Within DFT (r2SCAN), Ba1 Cs2 O7 Pa2 (space group I4/mmm) is found to have a net magnetic moment μ of 0.00 μB/atom.
As1 Cd1 Tl1 (space group P4/nmm) was studied in r2SCAN+rVV10, where its net magnetic moment μ equals 0.00 μB/atom.